DFT results

Compound & Case & Method & Remark & Quadrupole coupling C_Q of ¹⁷O [MHz] & Field-gradient asymmetry η \\
\hline
amorphous InGaZnO$_{4}$ with a low mass density of 5.24 g cm⁻³ & O atom (bonded to 2 In and 1 Ga; 3.53 Å from the defect) at interstitial H (charge +1; as a hydroxyl; nearest metals Ga at 2.4 Å, In at 2.6 Å, Zn at 3.2 Å, Zn at 3.4 Å and Ga at 3.8 Å) & r2SCAN & such values missed their lab check; a learned potential made the glass; the structure isn't a minimum in HSE06 & 4.61 & 0.88 \\